Calculated properties

Within LAK on r2SCAN geometries, an O atom (bonded to 2 In and 1 Ga; 2.97 Å from the defect) at interstitial H (charge -1; as a hydroxyl; nearest metals Ga at 2.3 Å, Ga at 2.6 Å, In at 2.9 Å, Ga at 2.9 Å and Zn at 3.0 Å) in non-crystalline InGaZnO$_4$ formed by cooling at 270 kelvin per picosecond (remark: such values missed their lab check; a learned potential made the glass; metals trap two of the electrons, and in HSE06 such forms are almost never as stable as charge +1; includes a lasting rearrangement of the glass) is found to have a ¹⁷O quadrupole coupling constant (C_Q) of 5.10 MHz.
Within transition-state theory on optB88-vdW//r2SCAN+rVV10, Hf(NO3)4 adsorbed on a full inhibitor layer of acetic acid (bound by AcOH → C2H3O2* + ½ H2; 7.4 per nm²) on clean W(110) surface (1.48 nm² cell) (remark: not checked against measurements; the adsorbed precursor is ionized, so this holds only at about one per cell; with estimated vibrations) is found to have an Arrhenius E$_{des}$ for intact molecular desorption at 250 °C of 1.01 eV, a log10 of the rate coefficient for molecular desorption in s⁻¹ at 150 °C of 5.6, a log10 of the rate coefficient for molecular desorption in s⁻¹ at 250 °C of 7.9 and a log10 of the rate coefficient for molecular desorption in s⁻¹ at 350 °C of 9.4.
Within DFT-r2SCAN, an O atom (bonded to 2 In and 1 Ga at 1.89 to 2.09 Å) in a-InGaZnO (In:Ga:Zn = 2:2:1) (defect-free, quenched sample 6) (remark: such values missed their lab check; a learned potential made the glass) is found to have a ¹⁷O quadrupole coupling constant (C_Q) of 4.73 MHz and an asymmetry parameter of the nuclear quadrupole interaction of 0.29.
the gas-phase reaction SiMe3(OAc) → SiMe3 + OAc was studied in ωB97M(2)//PBE0-D3(BJ) (remark: not checked against measurements), where its BDE at 298 K equals 517.7 kJ/mol.
the gas-phase dissociative electron attachment e⁻ + Ta(vinyl)Cl4 → TaCl4⁻ + C2H3 was studied in r2SCAN-D4//ωB97X-D3(BJ) (remark: not checked against measurements; a ground state's spin is unsure), where its thermochemical onset at 0 K equals 0.94 eV.
Within PBE0-D3(BJ)//ωB97X-D3(BJ), e + PtF$_3$ → F + PtF$_2$+ + 2e (dissociative ionization, gas phase) (remark: not checked against measurements) is found to have a thermochemical onset at 0 K of 13.56 eV.
an isolated pair of neutral N and Zn atoms (lowest electronic state found, positive if the Zn end is positive) was studied in scalar-relativistic r2SCAN, where its net electric dipole at a pair distance of 1.5 Å equals 3.53 D, its net electric dipole at a pair distance of 1.6 Å equals 3.72 D, its net electric dipole at a pair distance of 1.8 Å equals 1.06 D and its net electric dipole at a pair distance of 2 Å equals 1.16 D.
Within r2SCAN+rVV10//rev-vdW-DF2, the reaction Al(Me-amd)(CH3)2* → Al(Me-amd)(CH3)* + CH3* on Al-terminated θ-CuAl2(001) (Me-amd: N,N'-dimethylacetamidinate) (remark: the same calculation in rev-vdW-DF2 missed its lab check; no saddle, as the path falls straight to the products) is found to have a top of the proposed energy profile, referenced to the adsorbed reactant of 0.21 eV and an apparent barrier along the proposed path, referenced to the gas-phase reactant of -1.78 eV.
the gas-phase reaction SnMe3(NiPr2) → SnHMe3 + iPrN=CMe2 was studied in transition-state theory on ωB97M(2)//PBE0-D3(BJ) (remark: not checked against measurements), where its log10 k∞ (s⁻¹) at 200 °C equals -13.5, its log10 k∞ (s⁻¹) at 300 °C equals -8.9 and its log10 k∞ (s⁻¹) at 400 °C equals -5.6.
Within PBEsol + Boltzmann transport with a constant mean free path, CaNiIn$_4$ (No. 63) (r2SCAN structure, axes a < c < b) (remark: the same calculation in r2SCAN missed its lab check) is found to have an apparent charge-carrier density from the modulus of the mean Hall constant at 295 K of 3.84 ×10²² cm⁻³ and a ratio of Hall mobility to mean free path (in nm) at 295 K of 1.03 cm²/(V s).
Within PBEsol (partly with r2SCAN force constants) + T-matrix and Boltzmann transport, substitutional Cr in diamond cubic Si (neutral, 2 unpaired electrons, 1e20 defects/cm³) (remark: the same calculation in r2SCAN missed its lab check; leaves out scattering by the defect's spin or reorientation; from a small supercell, whose images affect the defect strongly) is found to have a κ$_L$ (300 K, defect mass perturbation only) of 107 W m⁻¹ K⁻¹ and a LTC at 300 K with the defect modelled solely by changes in interatomic force constants of 76.3 W m⁻¹ K⁻¹.
Within DFT-r2SCAN, Ag impurity in TiSi$_2$ (No. 70) (rich limits set by the pure elements or spontaneous vacancies, ignoring other compounds) (remark: this method missed its lab check; this route is in doubt) is found to have an equilibrium activation energy Q for diffusion via Ti vacancies in the Ti-rich limit, measured from its lowest-energy site of 10.05 eV and an activation energy for Ti-vacancy-mediated diffusion at equilibrium under Si-rich conditions, referenced to the most stable site of 6.35 eV.
Within transition-state theory on r2SCAN+rVV10, the reaction O-H* + Hf(MeCp)2Me(OMe) → O-Hf(MeCp)2Me* + MeOH (Hf(MeCp)2Me(OMe) = methoxo(methyl)bis(methylcyclopentadienyl)hafnium) at a full inhibitor layer of (dimethylamino)trimethylsilane (bound by SiMe3(NMe2) + H* → SiC3H9* + C2H7N; 2.8 per nm²), less one molecule per cell, on a-SiO$_2$ slab with 4.1 surface OH per nm² (1.45 nm² cell, gas at 10 Pa) (remark: not checked against measurements; an unconfirmed saddle; one patch of a glass that a learned potential made; the slab has a lower form; with estimated vibrations) is found to have an Arrhenius E$_a$ of the reaction from the adsorbed state at 250 °C of 0.69 eV, a log10 of the frequency factor for reaction of the adsorbed molecule in s⁻¹ at 250 °C of 10.8, a log10 k$_{fwd}$ (k$_{fwd}$ in s⁻¹, adsorbed reactant) at 250 °C of 4.2, a log10 of the backward rate constant (s⁻¹) at 250 °C of 11.8 and a log10 of the reaction probability at 250 °C of -7.0.
Ta_Ti at the (0001) I2 stacking fault in Ti (No. 194) was studied in DFT-r2SCAN (remark: this method missed its lab check), where its change in fault energy per 1% of sites, estimated for a dilute random solid solution equals -12.1 mJ/m².
Within LC-ωPBE-D3(BJ)/SMD//B3LYP-D4, the oxidation of Si(OH)$_3$-SiH$_3$ (a cluster analogue of silicon) at its Si-Si linkage by H$_2$O$_2$ plus HCl in aqueous media (3 further explicit waters, etchant at 1 mol/L, its parts already together, multistep oxidation) (remark: this method missed its lab check) is found to have a relative Gibbs energy of the pre-reactive complex (25 °C, separated reactants as zero) of 7.2 kJ/mol, a Gibbs free energy of the first transition state (Si-O bond formation) relative to the separated reactants at 25 °C of 59.8 kJ/mol, a free-energy difference at 25 °C (first intermediate, an adduct, minus separated reactants) of 51.0 kJ/mol, a Gibbs free energy change from the isolated reactants to the second transition state (hydrogen transfer) at 25 °C of 51.7 kJ/mol, a Gibbs energy ΔG of the 2nd intermediate (addition complex) relative to the infinitely separated reactants at 25 °C of 55.1 kJ/mol and a Gibbs energy of the third transition state relative to the separated reactants (Si-O forms, Si-Si breaks, O-O breaks and H transfer, 25 °C) of 107.0 kJ/mol.
Within DFT-PBEsol, YCuPb (P63mc) (r2SCAN structure) is found to have a ρλ along the a axis at constant λ of 51.8 ×10⁻¹⁶ Ω m², a ρλ along the c axis at constant λ of 113 ×10⁻¹⁶ Ω m² and a ρ×λ figure of merit (constant mean free path, from the isotropic average of the conductivity tensor) of 63.2 ×10⁻¹⁶ Ω m².
Within DFT-PBEsol, the Cl interstitial in Mo$_3$Al (No. 223) (remark: not checked against measurements) is found to have a ΔE$_f$ relative to the most stable Cl site (Mo-rich limit set by E$_f$ = 0 for a native defect) of 3.49 eV, a ΔE$_f$ relative to the most stable Cl site (Al-rich limit set by E$_f$ = 0 for a native defect) of 2.94 eV and a ΔE$_f$ relative to the most stable Cl site (midpoint chemical potentials) of 2.60 eV.
Within HSE06 ΔSCF on r2SCAN+rVV10 geometries, a Cl atom (bonded to Si; one of 6 alike) of gaseous hexachlorodisilane (Si2Cl6) (isolated molecule) is found to have a Cl 2p3/2 binding energy (referenced to the vacuum level, calibrated to one measured line) of 206.46 eV and an E$_B$(Cl 2p3/2) − E$_B$(Cl 2p3/2, Cl bonded to H in HCl gas) of -0.93 eV.
SiH2Cl2 adsorbed on a free sheet of graphene (coverage 0.77 per nm², intact) was studied in RPBE-D3//r2SCAN+rVV10 (remark: not checked against measurements), where its adsorption energy, defined as E(adsorbate/surface) − E(surface) − E(free adsorbate) equals -0.32 eV.
Ti-site Ge in ordered PbZr$_{0.5}$Ti$_{0.5}$O$_3$ (No. 160) was studied in DFT-r2SCAN, where its unpaired-electron count n$_{unp}$ at a net charge of +1 equals 1 and its unpaired-electron count n$_{unp}$ at a net charge of 0 equals 0.0.
Within HSE06 (partly with r2SCAN force constants) + T-matrix and Boltzmann transport, P on Zn's site in wurtzite ZnO (P63mc) (charge +3, no free-carrier scattering, 1e20 defects/cm³) (remark: the same calculation in r2SCAN missed its lab check on dopants that give free carriers; the longest shear waves are probably too slow) is found to have a mean phonon-defect scattering rate at 0.5 THz (mass perturbation only) of 0.0030 ns⁻¹ and a mean phonon-defect scattering rate at 1 THz (mass perturbation only) of 0.043 ns⁻¹.
the reactant complex of the gas-phase reaction HfCp2Cl2 + Si(OH)3(Si(OH)3) → Hf(Si(OH)3)Cp2Cl + SiCl(OH)3 (singlet; second reactant: a molecular model of an oxygen vacancy, which is an Si-Si bond; surface modeled: silica) was studied in PW6B95-D3(BJ)//ωB97X-D3(BJ) (remark: not checked against measurements), where its 298 K enthalpy referenced to the isolated reactants equals -47.6 kJ/mol.
the gas-phase dissociative ionization e⁻ + MgCl(NHtBu) → MgCl⁺ + NHtBu + 2 e⁻ was studied in B2GP-PLYP-D3(BJ)//ωB97X-D3(BJ) (remark: not checked against measurements), where its thermochemical onset at 0 K equals 11.03 eV.
Within scalar-relativistic r2SCAN, an isolated pair of neutral P and Xe atoms (lowest electronic state found, spin-unrestricted) is found to have a N↑ − N↓ at 0.6 Å separation of 3, a N↑ − N↓ at 0.7 Å separation of 3, a N↑ − N↓ at 0.8 Å separation of 3, a N↑ − N↓ at 0.9 Å separation of 3, a N↑ − N↓ at 1 Å separation of 1 and a N↑ − N↓ at 1.1 Å separation of 1.
Within LAK, the F_N substitutional defect in the TiN(001)/m-HfO$_2$(010)/TiN(001) heterostructure with 3.7 O/nm² in excess (in the electrode's outer plane at interface 1, at a site bonded to 5 Ti, 9.4×10¹³ per cm²) (remark: one site in one model; not checked against measurements) is found to have a defect formation energy at the electrode Fermi level, referenced to F$_2$ and N$_2$ molecules of -2.05 eV.
Interstitial Al in Al$_3$Ti (No. 139) (D022 structure) was studied in RPBE + transition-state theory with r2SCAN vibrations (remark: the same calculation in r2SCAN missed its lab check on diffusion in compounds), where its lg D of the migrating defect in the [001] direction (c axis), D in cm² s⁻¹, 300 °C equals -13.6.
The reaction Sr-O + H2O → Sr-OH + H-O of one molecule with one Sr-O bond in a-SrTiO$_3$ (at one 2.65 Å bond picked as typical, with the attacked Sr bonded to 7 O, and the leaving O to 1 Ti and 3 Sr at angles of 101°, 116° and 125° to the bond) was studied in PBE0-D3(BJ) on r2SCAN+rVV10 geometries (remark: a learned potential made the glass; a higher saddle may lie on the way), where its theoretical transition-state band gap at Γ equals 5.24 eV.
dissociative ionization of gaseous CHFClBr into CHClBr + F⁺ + 2 e⁻ by electron impact was studied in r2SCAN-D4//ωB97X-D3(BJ), where its thermochemical onset at 0 K equals 22.00 eV.
neutral Ge–S bond hydrolysis in GeH$_2$(OH)–SGeH$_3$ (GeS$_2$ cluster model) in water (3 further explicit waters, in pure water, associative path) was studied in ωB97M-V/C-PCM//B3LYP-D4 (remark: this method missed its lab check; the change with temperature is unreliable; rough, as its top isn't a saddle), where its log10 k (Eyring, per bond, k in s⁻¹, 80 °C, pure water) equals -3.2 and its log10 k (Eyring, per bond, k in s⁻¹, 160 °C, pure water) equals -1.9.
the sublimation Ti2(C6H15NSi)2(NMe2)4(s) → Ti2(C6H15NSi)2(NMe2)4(g) (C6H15NSi has SMILES CC[Si]([N-2])(CC)CC) (molecular crystal, space group P21/c, 2 formula units per primitive cell) was studied in PBE0-D4//rev-vdW-DF2 (remark: the same calculation in rev-vdW-DF2 missed its lab check on differences between like compounds), where its ΔE$_{sub}$ (static, no vibrations) equals 121.1 kJ/mol, its solid-to-gas enthalpy change at 298 K equals 119.4 kJ/mol and its D4 contribution to ΔE$_{sub}$ (static) equals 139.7 kJ/mol.
Within HSE06-D3(BJ)//r2SCAN+rVV10, the etch step (*Ge)2(*GeH)GeH + H2O(g) + H2O(g) → (*Ge)2(*GeH)Ge(OH) + H2(g) + H2O(g) (H2O replacing H, with a second H2O as the proton's relay) on H-terminated Ge(100)-(2×1) (one H per dimer atom) (1.28 nm² cell) (remark: its k-points omit Γ, so the gap may be too wide) is found to have a theoretical thin-slab energy gap before the reaction step, taking surface states into account of 1.74 eV, an E$_{HOMO}$ − E$_{vac}$ of the slab before reaction of -5.12 eV, a lowest unoccupied level of the slab relative to the vacuum level before reaction of -3.38 eV, a theoretical thin-slab energy gap at the reaction saddle point, taking surface states into account of 1.76 eV, a theoretical thin-slab band gap including surface states after the reaction step and removal of any gaseous product of 1.75 eV and a highest occupied eigenvalue of the reacted slab, referenced to the vacuum level, with no gas-phase products present of -5.13 eV.
gaseous TiClBr2 (name: dibromochlorotitanium) was studied in CCSD(T)//ωB97X-D3(BJ) (remark: not checked against measurements), where its vertical electron affinity equals 1.76 eV, its adiabatic electron affinity equals 2.13 eV and its vertical detachment energy (VDE) of the anion equals 2.60 eV.